Computed values

Ir<sub>6</sub>RhOs (Fm-3m, cubic) by DFT-r2SCAN → magnetic moment 0.0 Bohr magnetons per atom
2H-NbLiSe<sub>2</sub>, temperature: 300 by r²SCAN+D4 → highest directional κ<sub>L</sub> at 300 K (r2SCAN+vdW) 13.0 W/(m K), ratio of the largest to the smallest principal lattice thermal conductivity at 300 K in r2SCAN with van der Waals interactions 4.7, lattice contribution to the thermal conductivity at 300 K (directional average, single isotope per element, r2SCAN + BTE) 10.18 W/(m K), mean relative phonon linewidth at 300 K (dispersion-corrected r2SCAN) 1.9 %, four-phonon scattering fraction for heat-carrying modes at 300 K from the Boltzmann transport equation with r2SCAN 7 %, mean free path above which phonons carry half of the heat at 300 K (Boltzmann transport, r²SCAN) 28.0 nm
orthorhombic Ca<sub>2</sub>Si by DFT-r2SCAN → ΔE vs. competing phases -43 meV per atom
ZnKCs<sub>2</sub>H<sub>5</sub> (I4/mcm, tetragonal) by r²SCAN+rVV10 → volume per atom 21 Å3/atom